DFT results

BaCr₃(BO₃)₄ (space group R32, #155) was studied in HSE06, where its calculated band gap equals 0.2 eV.